Computed values

[r2SCAN] monoclinic In2AlAs2Bi [Cm]: calculated band gap = 0.00 eV
[HSE06] SrCa2NP [P4/mmm] (remark: without LO-TO splitting): maximum zone-center phonon frequency (no LO-TO splitting) = 358 cm^-1